Calculated properties

When Na2LiF3 (Immm, No. 71) is calculated with PBEsol (remark: doubtful: the cell and its end members may not have kept one structure), the energy of mixing from LiF and NaF in the Fm-3m structure is 43.60 meV/atom.